Within WC, Y3AlO (space group Pm-3m) is found to have a volume per atom of 20.6 A^3/atom.

Within MACE-MPA-0 (machine-learned potential), Ni2AlSi2 (space group P-3m1) (remark: without LO-TO splitting) is found to have a highest phonon wavenumber at q = 0 (without LO–TO splitting) of 386 cm^-1.